First-principles data

NiIr3B3 (space group R-3); r2SCAN; DOS(E_F) (with SOC): 0.39 per eV per atom; cohesive energy with SOC: 6.24 eV/atom
CrTa₇ (space group R3̄m); r2SCAN; DOS(E_F) (with SOC): 1.04 per eV per atom; cohesive energy with SOC: 6.95 eV/atom
Zn₂AuPd₂Sc (space group P3̄m1); r2SCAN; DOS(E_F) (with SOC): 0.47 per eV per atom
SnNi₁₄Ta (space group P4/mmm); r2SCAN; DOS(E_F) (with SOC): 1.08 per eV per atom
TaRu₂Si (space group I4/mmm); r2SCAN; DOS(E_F) (with SOC): 0.38 per eV per atom; cohesive energy with SOC: 6.65 eV/atom
Ir₃RhBa₂O₁₂ (space group C2); r2SCAN; DOS(E_F) (with SOC): 0.43 per eV per atom
Pd4AgAu (space group Cmmm); r2SCAN; DOS(E_F) (with SOC): 0.93 per eV per atom
MnTa₄Si (space group P4/mcc); r2SCAN; DOS(E_F) (with SOC): 0.81 per eV per atom; cohesive energy with SOC: 6.61 eV/atom